- γ-CuI (space group F-43m): rev-vdW-DF2 enthalpy of formation -0.13 eV/atom; vs measured: formation enthalpy = -67.8 kJ/mol (marshite, 298 K)
- cubic Ho1 Pt2 (space group Fd-3m, no. 227): BLYP enthalpy of formation -1.14 eV/atom